Simulation summary

crystal; case; theory; remark; result
interstitial F at the coincidence interface of Al3Sc(111) with Si-terminated 3C-SiC(111); solute at its lowest-energy site, one per 1.16 nm², with SiC strained 4.1% and 4.1% to fit a 4:13 surface-cell match at 13.9° rotation; r²SCAN; an idealized interface, with no sites tried inside the SiC; "distance between the fluorine solute and its closest silicon neighbor 1.59 angstrom; distance between the fluorine solute and its closest scandium neighbor 1.92 angstrom; net Bader charge of the F solute -0.93 e; Voronoi volume of the F solute 14.5 Å^3"
F at the coincidence interface of Rh(111) with O-terminated α-quartz SiO2(0001); most stable site, one solute atom per 0.81 nm², matched at 13:4 surface cells, rotated by 13.9°, SiO2 strained by -1.5% and -1.5%; r²SCAN; "an idealized interface, with no sites tried inside the SiO2; a lower, rearranged form isn't counted"; "distance between the fluorine solute and its closest silicon neighbor 1.60 angstrom; net Bader charge of the F solute -0.88 e"